{"formula": "chlorinated m-HfO2(-111) (2.3 terminal Cl/nm², 6.9 bridging Cl/nm²)", "case": "tricarbonyl(2,3-dimethylbutadiene)ruthenium adsorbed, 1.31 nm² cell", "xc": "HSE06-D3(BJ)//r2SCAN+rVV10", "remark": "not checked against measurements; includes the strain of a crowded layer", "molecular adsorption energy (negative if bound) [eV]": -0.74}
{"formula": "pristine TiN(100)", "case": "tricarbonyl(trimethylenemethane)ruthenium adsorbed on a full inhibitor layer of methanesulfonic acid (bound by MeSO3H → CH3SO3* + ½ H2; 5.6 per nm²), less one molecule per cell,, 1.78 nm² cell", "xc": "rev-vdW-DF2//r2SCAN+rVV10", "remark": "not checked against measurements; its electronic state is in doubt", "molecular adsorption energy (negative if bound) [eV]": -0.67}